{"compound": "Ag2Ba2Te3", "space_group": "R-3m", "method": "SCAN", "theoretical band-gap energy [eV]": 1.53}
{"compound": "Np2Ni3Si", "space_group": "P63/mmc", "method": "r²SCAN", "theoretical band-gap energy [eV]": 0.00}
{"compound": "MgAg2SiS4", "space_group": "Pc", "method": "DD-r2SCANH with spin-orbit coupling", "theoretical band-gap energy [eV]": 3.73}
{"compound": "SnAuZnCuS4", "space_group": "I-4", "method": "HSE06", "theoretical band-gap energy [eV]": 0.95}
{"compound": "beta-YPS", "method": "r2SCAN0", "theoretical band-gap energy [eV]": 7.70}
{"compound": "lead zirconate titanate 50/50", "space_group": "I4mm", "method": "DD-r2SCANH with spin-orbit coupling", "theoretical band-gap energy [eV]": 3.55}
{"compound": "Ga3SiCN3", "space_group": "Pm", "method": "G0W0 with spin-orbit coupling", "theoretical band-gap energy [eV]": 4.16}
{"compound": "Cu7LaO12", "space_group": "Im-3", "method": "HSE06", "theoretical band-gap energy [eV]": 1.81}
{"compound": "In3BiS4", "space_group": "Cc", "method": "G0W0 with spin-orbit coupling", "theoretical band-gap energy [eV]": 1.18}
{"compound": "Ga2Mg3Se6", "space_group": "R3", "method": "HSE06", "theoretical band-gap energy [eV]": 2.38}
{"compound": "chalcopyrite zinc germanium diarsenide", "method": "r2SCAN+rVV10", "theoretical band-gap energy [eV]": 0.64, "experimental value": "band gap = 1.15 eV"}
{"compound": "Na4SeS", "space_group": "P4/mmm", "method": "HSE06+D3", "theoretical band-gap energy [eV]": 3.43}
{"compound": "Mg4Sb2O9", "space_group": "P-3c1", "method": "HSE06", "theoretical band-gap energy [eV]": 4.81}
{"compound": "Zr2N2Se", "space_group": "P6_3/mmc", "method": "DD-r2SCANH with spin-orbit coupling", "theoretical band-gap energy [eV]": 1.23}
{"compound": "MoTeSe", "space_group": "Pnma", "method": "DD-RSH-CAM with spin-orbit coupling", "theoretical band-gap energy [eV]": 1.23}
{"compound": "TaMgLaSrO6", "space_group": "P2_1", "method": "r²SCAN", "theoretical band-gap energy [eV]": 4.68}